Calculated properties

- BaInPd₂ in P6₃/mmc: r2SCAN meta-GGA barium 5d density of states at the Fermi energy per eV per barium atom 0.49, palladium 4d density of states at the Fermi energy per eV per palladium atom 0.22, indium 5s density of states at the Fermi energy per eV per indium atom 0.050, indium 5p density of states at the Fermi energy per eV per indium atom 0.68